Computed values

(110)-oriented YCo2B2C surface in #139, no spin by DFT (PBEsol) → E_vac − E_F 3.78 eV
orthorhombic indium vanadate by HSE06 hybrid DFT → phonon thermal conductivity in the direction of highest conductivity at 300 K from HSE06 Boltzmann transport calculations 14.01 W/(m K)
(001)-oriented inverse spinel nickel ferrite surface in #74 by r2SCAN+U (remark: may be polar) → surface energy 1.55 J/m²
Ba2CaC6O6N6 in #148 by r2SCAN meta-GGA → ΔE_f -1.38 eV per atom
GeSiO4 in P3121, temperature: 300 by r2SCAN meta-GGA → largest principal value of the r2SCAN BTE lattice thermal conductivity tensor at 300 K 9.49 W/(m K), Tr(κ_L)/3 of the isotopically pure material at 300 K (BTE, r2SCAN functional) 6.53 W/(m K), four-phonon contribution to the total scattering rate of heat-carrying phonons at 300 K (BTE, r2SCAN) 21.0 %, phonon mean free path at 50% cumulative lattice thermal conductivity at 300 K (BTE, r2SCAN) 46.6 nm, lattice thermal conductivity along the a axis at 300 K from the Boltzmann transport equation with r2SCAN 4.97 W/(m K), r2SCAN lattice thermal conductivity κ_L in the b direction at 300 K from the phonon Boltzmann equation 4.97 W/(m K)
SrCa2O3 in #164 by r2SCAN meta-GGA → ΔE_f -3.12 eV per atom
CdSb2F8 in C2/m by optB86b-vdW → V/N 15.8 A^3/atom
ScHf2Ga3 in Amm2 by r2SCAN meta-GGA → bulk elastic modulus 115 GPa
(10-13)-oriented Th2PtAs2 surface in #194 by r2SCAN+rVV10 → E_vac − E_F 3.66 eV
Ba3Fe2O6 in I4/mmm by r2SCAN+U → ΔE_f -2.46 eV per atom
Tb2MgNi2 in #127 by r2SCAN+rVV10 → V/N 19.8 A^3/atom
Mg3TeO6 (magnesium orthotellurate) in #148, wavelength: 213, thickness: 1200, diameter: 40, bias: 3, gap: HSE06, bands: semilocal, electron mobility: 36 by a photodiode's simulation (drift-diffusion from r2SCAN and HSE06, with an input set by hand) (remark: with an input set by hand) → photodetector bandwidth 6.5058 GHz, quantum efficiency at a wavelength of 213 nm 100 %, efficiency-bandwidth product 6.49 GHz, J_sat 1023.4 A/cm²